Calculated properties

Compound	Symmetry	Method	Result
Ba2SrZn2P4	No. 12	an optimally tuned hybrid (PBE-based, with a spin-orbit correction)	calculated Eg^dir − Eg (optimally tuned hybrid) 0.07 eV
rock-salt calcia	No. 225	an optimally tuned hybrid (PBE-based)	calculated Eg^dir − Eg (optimally tuned hybrid) 0.44 eV; tuned amount of Fock exchange in the short range 28.0 %; position variance ⟨r²⟩ − ⟨r⟩² of the tuning Wannier function 1.14 Å²